Calculated properties

r²SCAN predicts that Cd2HgSeTe2 (space group Cm, No. 8) has a formation energy per atom of -0.49 eV/atom.
DFT-LDA predicts that rubidium potassium calcium hydride (RbKCaH4) (space group I4mm, No. 107) (+3.6% shear, axes [001] and [100]) has a calculated E_g of 2.84 eV.
HSE predicts that barium silver zinc arsenide (BaAgZnAs2) (space group I-4m2, No. 119) (constrained to the BaCuZnAs2 lattice) has a calculated E_g of 0.00 eV.
rev-vdW-DF2 predicts that TlTeS (space group P1, No. 1) ((001)-plane biaxial strain: +1.5%) has an energy relative to the unstrained structure of 1.127 meV atom⁻¹ and an average of the two in-plane principal stresses (tension taken as positive) of 0.359 GPa.
SCAN gives Al5N4Sb (space group I-4m2, No. 119) a volume per atom of 13.5 Å^3/atom.
HISS gives InTeS (space group Cmcm, No. 63) (at 1.5 GPa) a lowest zone-center optical phonon frequency (negative if imaginary) of -76.78 cm^-1.
r²SCAN gives Bi3O4Br (space group P4/mmm) a static dielectric constant κ of 38.0.
GGA-PBEsol predicts that the Ti-Cu compound TiCu2 (space group P6/mmm, No. 191) (remark: without LO-TO splitting) has a highest optical phonon frequency at Γ of 249 cm^-1.
GGA-PBEsol predicts that francium lutetium silver iodide (Fr2LuAgI6) (space group Fm-3m, No. 225) has a bulk modulus of 23 GPa.
GGA-PBEsol gives AgHg2ScSe3S (space group Cm, No. 8) a lowest zone-center optical phonon frequency (negative if imaginary) of 19.38 cm^-1.
r²SCAN predicts that hafnium vanadium oxide (HfVO4) (space group I41md, No. 109) has a lowest zone-center optical phonon frequency (negative if imaginary) of -157.4 cm^-1.
SevenNet-l3i5 (machine-learned potential) predicts that RbCd2BO3BrCl (space group R3, No. 146) has a volume per atom of 28.0 Å^3/atom.
B3LYP predicts that lutetium niobium sulfide (LuNbS4) (space group I41/a, No. 88) has a calculated E_g of 1.85 eV.
r2SCAN+SOC predicts that CuIn3Sb2S2 (space group P-4m2, No. 115) has a formation energy per atom of -0.36 eV/atom.
HSE predicts that AgTaCl6 (space group R-3) (+1.5% biaxial strain in the (0001) plane, other dimensions held) has a lowest zone-center optical phonon frequency (negative if imaginary) of 26.46 cm^-1.
HSE gives BaPdCuGa (space group R3m) a calculated E_g of 0.00 eV.